Calculated properties

InGa2AlSe6 [C2/c] by DFT (PBEsol) => V/N 23.7 Å^3/atom
PuI3 [Cmcm], neutral Pu vacancy, 24-atom cell by rVV10 => average outward breathing displacement of the defect's nearest neighbours 0.036 angstrom, maximum atomic displacement in the host lattice 0.191 angstrom
PbSnSe2(100) surface [Cmmm, #65], 10.6 Å slab by r2SCAN meta-GGA => calculated E_g 0.00 eV
BiSbSSe2 [Cm, #8] by GLLB-SC => electron effective mass 0.21 m_0
Mg2In9Sn [P4/mmm, #123], Cu substitutional on Mg, 1 out of 4 by DFT (PBEsol) => electronic DOS in a window of about ±0.4 eV centered on the Fermi energy 0.433 states/eV per atom
Ti2V2AlN3 [P6_3/mmc, #194], S substitutional on N (next to 6 Ti), doped with 5.56% sulfur by HSEsol => electronic DOS in a window of about ±0.4 eV centered on the Fermi energy 0.368 states/eV per atom
Sn3TeSeS2 [P-1, #2] by PET-OMat-S (machine-learned potential) => bulk elastic modulus 21 GPa
MgBe2Se3(010) surface [Cc, #9], 17.3 Å slab by HSE06 hybrid DFT => surface energy γ 0.48 J/m²
YLuO3 [R3c], (11-20) surface, 8.5 Å film by SevenNet-0+D3(BJ) (machine-learned potential) => surface energy γ 1.53 J/m²
NiAl4 [I4/mmm], (110) surface, 5.9 Å film by r2SCAN meta-GGA => surface energy γ 1.44 J/m²
MnI4 [P-1, #2], Fe substitutional on Mn, 1 out of 6 by BEEF-vdW (remark: doubtful: it relaxed to a cell whose proportions differ from the given one's by over 8%) => M_tot per cell 19.01 Bohr magnetons, largest single-site spin moment (m_max) 3.410 Bohr magnetons
Mo3As [Pm-3n] by rSCAN => ΔE_f -0.03 eV/atom
Cu2ZnSiO4 [C2/m], (010) surface, 7.0 Å film by HSE12 => E_vac − E_CBM 3.01 eV
Pb6SSe2Te3 [P3m1, #156], In substitutional on Pb (site 1 of 6), 1 out of 18 by r2SCAN meta-GGA => M_tot per cell 1 Bohr magnetons, largest single-site spin moment (m_max) 0.249 Bohr magnetons
Zr3HfTi2Ge2P [Amm2, #38] by optB86b-vdW (remark: doubtful: it includes the strain energy of another functional's geometry) => ΔE_f -0.93 eV/atom
RuPdGaAl [Pmmm, #47], Zn substitutional on Ga, 1 out of 8 by r2SCAN meta-GGA => a-axis lattice constant 3.089 angstrom, unit cell dimension b 4.199 angstrom, c 4.210 angstrom, mean dopant–neighbour distance over the 8 closest atoms 2.626 angstrom, change in cell volume per atom -0.175 %